Within HSE06 on r2SCAN geometries, an O atom (bonded to 1 In and 3 Zn; 3.78 Å from the defect) at an O vacancy (charge 0; the missing O was bonded to 2 In and 2 Zn; nearest metals Zn at 1.5 Å, Zn at 1.9 Å, In at 1.9 Å, In at 2.4 Å and Ga at 3.5 Å) in melt-quenched amorphous InGaZnO4 (quench rate 270 K/ps) (remark: such values missed their lab check; a learned potential made the glass) is found to have a ¹⁷O NMR quadrupolar coupling parameter C_Q of 2.62 MHz.
An O atom (bonded to 1 In and 2 Ga; 2.85 Å from the defect) at interstitial H (charge +1; as a hydroxyl; nearest metals Ga at 2.3 Å, Zn at 2.4 Å, Ga at 2.7 Å, Zn at 2.9 Å and Ga at 3.6 Å) in a-In–Ga–Zn–O with cation ratio In:Ga:Zn = 1:1:2 was studied in DFT-r2SCAN (remark: such values missed their lab check; a learned potential made the glass), where its ¹⁷O NMR quadrupolar coupling parameter C_Q equals 5.96 MHz and its quadrupolar asymmetry parameter ηQ equals 0.17.
Within HSE06 on r2SCAN geometries, an O atom (bonded to 2 In and 1 Ga at 1.81 to 2.10 Å) in non-crystalline In-Ga oxide of metal composition In:Ga = 1:2 (quenched structure 1, no defects) (remark: such values missed their lab check; a learned potential made the glass) is found to have a ¹⁷O NMR quadrupolar coupling parameter C_Q of 5.28 MHz.
Within LAK on r2SCAN geometries, an O atom (bonded to 3 Ga and 1 Zn; 3.23 Å from the defect) at interstitial H (charge -1; as H on metal; nearest metals Zn at 1.7 Å, Ga at 1.7 Å, Zn at 3.1 Å, Ga at 3.2 Å and Zn at 3.2 Å) in non-crystalline Ga-Zn oxide of metal composition Ga:Zn = 5:1 (remark: such values missed their lab check; a learned potential made the glass; usually not the lowest form at this charge; includes a lasting rearrangement of the glass) is found to have a ¹⁷O NMR quadrupolar coupling parameter C_Q of -2.06 MHz.
Within LAK on r2SCAN geometries, an O atom (bonded to 4 In; 3.66 Å from the defect) at an O vacancy holding two H (charge +2; as one H on metal and a hydroxyl; the missing O was bonded to 2 In and 1 Ga; nearest metals Ga at 1.9 Å, In at 2.3 Å, In at 2.3 Å, Ga at 3.6 Å and In at 3.7 Å) in amorphous In-Ga oxide (In:Ga = 1:1) (remark: such values missed their lab check; a learned potential made the glass) is found to have a ¹⁷O NMR quadrupolar coupling parameter C_Q of -3.04 MHz.
An O atom (bonded to 3 Ga; 3.43 Å from the defect) at an O vacancy (charge 0; the missing O was bonded to 3 Ga; nearest metals Ga at 1.5 Å, Ga at 1.7 Å, Ga at 2.0 Å, Ga at 2.8 Å and Ga at 3.1 Å) in amorphous form of Ga2O3 was studied in HSE06 on r2SCAN geometries (remark: such values missed their lab check; a learned potential made the glass), where its ¹⁷O NMR quadrupolar coupling parameter C_Q equals 6.46 MHz.
An O atom (bonded to 2 In and 2 Zn; 3.59 Å from the defect) (the lower in coupling of 2 such) at interstitial H (charge +1; as a hydroxyl; nearest metals Zn at 2.6 Å, In at 2.8 Å, Zn at 2.8 Å, In at 2.9 Å and Ga at 3.0 Å) in a-In–Ga–Zn–O with cation ratio In:Ga:Zn = 5:1:3 was studied in HSE06 on r2SCAN geometries (remark: such values missed their lab check; a learned potential made the glass; includes a lasting rearrangement of the glass; the sign means little, as η is near 1), where its ¹⁷O NMR quadrupolar coupling parameter C_Q equals -1.73 MHz.
Within HSE06 on r2SCAN geometries, an O atom (bonded to 3 In and 1 Zn; 1.89 Å from the defect) at interstitial H (charge +1; as a hydroxyl; nearest metals Zn at 2.4 Å, In at 2.4 Å, In at 2.7 Å, In at 2.8 Å and In at 3.0 Å) in a-In–Ga–Zn–O with cation ratio In:Ga:Zn = 4:2:3 (remark: such values missed their lab check; a learned potential made the glass) is found to have a ¹⁷O NMR quadrupolar coupling parameter C_Q of -2.23 MHz.
Within r2SCAN with semicore states, an O atom (bonded to 2 In and 2 Zn at 1.92 to 2.18 Å) in a-In–Ga–Zn–O with cation ratio In:Ga:Zn = 3:1:2 (quenched structure 5, no defects) (remark: such values missed their lab check; a learned potential made the glass) is found to have a ¹⁷O NMR quadrupolar coupling parameter C_Q of -0.65 MHz.
Within HSE06 on r2SCAN geometries, an O atom (bonded to 1 In, 1 Ga and 1 Zn; 2.78 Å from the defect) at an O vacancy (charge 0; the missing O was bonded to 1 Ga and 3 Zn; nearest metals Zn at 1.4 Å, Ga at 1.6 Å, Zn at 2.0 Å, Zn at 2.0 Å and Ga at 3.1 Å) in a-In–Ga–Zn–O with cation ratio In:Ga:Zn = 1:3:2 (remark: such values missed their lab check; a learned potential made the glass) is found to have a ¹⁷O NMR quadrupolar coupling parameter C_Q of 4.45 MHz.
Within HSE06 on r2SCAN geometries, an O atom (bonded to 3 In; to 4 In without the defect; 2.81 Å from the defect) at an O vacancy holding two H (charge +2; as one H on metal and a hydroxyl; the missing O was bonded to 4 In; nearest metals In at 2.0 Å, In at 2.3 Å, In at 2.4 Å, In at 3.0 Å and In at 3.7 Å) in amorphous form of In2O3 (remark: such values missed their lab check; a learned potential made the glass) is found to have a ¹⁷O NMR quadrupolar coupling parameter C_Q of -3.58 MHz.
Within LAK on r2SCAN geometries, an O atom (bonded to 3 Ga; 2.45 Å from the defect) at an O vacancy holding one H (charge -1; as H on metal; the missing O was bonded to 3 Ga; nearest metals Ga at 1.5 Å, Ga at 1.6 Å, Ga at 2.1 Å, Ga at 2.7 Å and Ga at 3.4 Å) in a-In–Ga–Zn–O with cation ratio In:Ga:Zn = 1:4:1 (remark: such values missed their lab check; a learned potential made the glass; metals trap two of the electrons, and in HSE06 such forms are almost never as stable as charge +1) is found to have a ¹⁷O NMR quadrupolar coupling parameter C_Q of 5.25 MHz.
An O atom (bonded to 1 In and 3 Zn at 1.93 to 2.08 Å) in a-In–Ga–Zn–O with cation ratio In:Ga:Zn = 5:1:6 (quenched structure 4, no defects) was studied in LAK on r2SCAN geometries (remark: such values missed their lab check; a learned potential made the glass), where its ¹⁷O NMR quadrupolar coupling parameter C_Q equals -2.46 MHz.
Within HSE06 on r2SCAN geometries, an O atom (bonded to 2 In and 2 Ga; 3.98 Å from the defect) at interstitial H (charge -1; as a hydroxyl; nearest metals In at 2.7 Å, In at 2.7 Å, In at 2.9 Å, In at 3.0 Å and Ga at 3.0 Å) in a-In–Ga–Zn–O with cation ratio In:Ga:Zn = 3:1:1 (remark: such values missed their lab check; a learned potential made the glass; metals trap two of the electrons, and in HSE06 such forms are almost never as stable as charge +1) is found to have a ¹⁷O NMR quadrupolar coupling parameter C_Q of 2.98 MHz.
An O atom (bonded to 3 In and 1 Ga; 3.57 Å from the defect) at an O vacancy (charge +2; the missing O was bonded to 3 In and 1 Ga; nearest metals Ga at 1.9 Å, In at 2.3 Å, In at 2.5 Å, In at 2.5 Å and In at 3.4 Å) in non-crystalline In-Ga oxide of metal composition In:Ga = 3:1 was studied in HSE06 on r2SCAN geometries (remark: such values missed their lab check; a learned potential made the glass; includes a lasting rearrangement of the glass), where its ¹⁷O NMR quadrupolar coupling parameter C_Q equals -1.88 MHz.